When C8H12O2 (P-1) is calculated with r²SCAN+rVV10, the bulk modulus is 12 GPa.